Crystal, Symmetry, Method, Result, observed
AlLiF4, P21/c, r²SCAN, hole mass (at 6° from c) 1.5 m_e; hole mass (along b) 10 m_e; hole mass (at 6° from the normal to the bc plane) 30 m_e, -
Ge, Pbcm, r²SCAN, hole mass (along c) 0.12 m_e; hole mass (along b) 0.67 m_e; hole mass (along a) 6.3 m_e, "Ge (Fd-3m): hole mass 0.35 m_e, hole mass 0.3 m_e (298 K)"
La2NiInO6, P21/c, r2SCAN+U, hole mass (at 12° from the normal to the ab plane) 0.59 m_e; hole mass (at 12° from a) 2.3 m_e; hole mass (along b) 2.6 m_e, -
AcAlNpO6, P312, r²SCAN, hole mass (along c) 8.0 m_e, -
Mg3CaBr8, R-3m, r2SCAN+rVV10, hole mass (in the ab plane) 4.0 m_e; hole mass (along c) 0.58 m_e, -
AuCsF4, Immm, r²SCAN, hole mass (along b) 1.8 m_e; hole mass (along a) 2.1 m_e, -
CdC4O4·2H2O, P21/c, r2SCAN+rVV10, hole mass (at 5° from a) 1.7 m_e; hole mass (along b) 2.5 m_e; hole mass (at 5° from the normal to the ab plane) 14 m_e, -
Ce2AsON, P3m1, r²SCAN, hole mass (in the ab plane) 1.5 m_e; hole mass (along c) 6.3 m_e, -